First-principles data

Compound & Symmetry & Method & Density of states within about 0.2 eV of the Fermi energy [states/eV per atom] & Average band velocity magnitude at EF [10⁵ m/s] \\
\hline
TaTiCSi & R3m, No. 160 & LDA & 0.593 & 4.324 \\